First-principles data

Task: estimate the RPBE//rev-vdW-DF2 result for the reaction Al(Me-amd)(CH3)2* → Al(Me-amd)(CH3)* + CH3* on Ru(0001) (Me-amd: N,N'-dimethylacetamidinate) (remark: a bond is so stretched that an adsorbate may be little more than its pieces).
Answer: reaction barrier measured from the adsorbed reactant 0.09 eV

Task: estimate the RPBE//rev-vdW-DF2 result for splitting of CHCHCC* into C₂H₂* + C2* on the mixed aluminum/rhodium-terminated RhAl(110) surface.
Answer: reaction barrier measured from the adsorbed reactant 1.60 eV

Task: estimate the r2SCAN+rVV10//rev-vdW-DF2 result for the reaction C2H5* → C2H4* + H* on Mo/N-terminated β-Mo2N(001) (remark: the same calculation in rev-vdW-DF2 missed its lab check).
Answer: reaction barrier measured from the adsorbed reactant 0.52 eV

Task: estimate the r2SCAN+rVV10//rev-vdW-DF2 result for the bond scission of adsorbed OCHCHCO that gives OCCHCO* and H* on cobalt (0001) (remark: the same calculation in rev-vdW-DF2 missed its lab check).
Answer: reaction barrier measured from the adsorbed reactant 0.51 eV and transition-state energy referenced to the vapour-phase reactant -1.88 eV